Computed values

SiH3(NMe2) adsorbed on bare MgO(100), associative (non-dissociative) adsorption at 0.71 nm⁻² by r2SCAN+rVV10 (remark: not checked against measurements) -> ΔE_ads (negative means binding) -1.23 eV
antipolar orthorhombic (Pbca) HfO2 with Sc on 6.25% of the cation sites and Nb on 6.25% of the cation sites, stress-free, one quasi-random Hf28Sc2Nb2O64 cell by r2SCAN+rVV10 (remark: not checked against measurements) -> energy relative to the polar o-phase (Pca2_1) -17.0 meV per formula unit
gas-phase silylation reaction Zn(C₂H₅)₂ + Si₂H₆ → Zn(C₂H₅)(SiH₃) + SiH₃CH₂CH₃ by transition-state theory with Eckart tunneling on PBE0-D3(BJ)//ωB97X-D3(BJ) (remark: not checked against measurements) -> decadic logarithm of the reaction rate constant in cm³ per molecule per second at 100 °C in the high-pressure limit -32.5, decadic logarithm of the reaction rate constant in cm³ per molecule per second at 200 °C in the high-pressure limit -28.8, decadic logarithm of the reaction rate constant in cm³ per molecule per second at 300 °C in the high-pressure limit -26.4, decadic logarithm of the reaction rate constant in cm³ per molecule per second at 400 °C in the high-pressure limit -24.6
amorphous indium-gallium oxide (1:1 In:Ga), O atom (bonded to 2 In and 1 Ga; to 2 In and 2 Ga without the defect; 2.44 Å from the defect) at interstitial H (charge -1; as H on metal; nearest metals Ga at 1.5 Å, In at 1.9 Å, In at 3.1 Å, Ga at 3.2 Å and Ga at 3.2 Å) by HSE06 on r2SCAN geometries (remark: such values missed their lab check; a learned potential made the glass; usually not the lowest form at this charge) -> oxygen-17 quadrupolar coupling C_Q 5.52 MHz
O-covered Ir(111) (0.25 ML, fcc sites, 2×2), N atom (bonded to H and 2 C, and to Ir of the surface) of intact adsorbed pyrrole, adsorbate coverage of 0.98 per nm² by RPBE ΔSCF on r2SCAN+rVV10 geometries (remark: not checked against measurements; a bond of the surface opens) -> core-level N 1s binding-energy shift (relative to N bonded to H and 2 C in gaseous pyrrole, after adding the adsorbate-free surface's work function) -1.08 eV
amorphous In-Ga-Zn-O (In:Ga:Zn = 1:3:2), O atom (bonded to 2 Ga and 2 Zn at 1.87 to 2.27 Å), defect-free quenched configuration #2 by HSE06 on r2SCAN geometries (remark: such values missed their lab check; a learned potential made the glass; the sign means little, as η is near 1) -> oxygen-17 quadrupolar coupling C_Q 3.65 MHz
superlattice of alternating rutile TiO₂ and SiO₂ layers in the (101) orientation, 2 + 1 cation layers per period, relaxed at zero stress, P21/c, referred to the ideal rutile unit cell axes by DFT-LDA (remark: the same calculation in PBEsol on the r2SCAN+rVV10 structure missed its lab check) -> ε_∞ along a 5.76, ion-clamped dielectric constant along b 5.98, optical-frequency dielectric constant for E ∥ c 6.75
Si–Si bond rupture in aqueous medium with HF₂⁻ as the etching species (silicon represented by the cluster Si(SiH₃)(OH)₂–SiH₃), 3 extra explicit H2O, [etchant] = 1 M, associative pathway by ωB97M-V/C-PCM//B3LYP-D4 (remark: this method missed its lab check) -> Δ‡G at 25 °C (greatest increase from the reactants or any preceding local minimum) 44.7 kJ mol⁻¹, base-10 logarithm of the per-bond Eyring rate in s⁻¹ at 25 °C and an etchant concentration of 1 mol L⁻¹ 5.0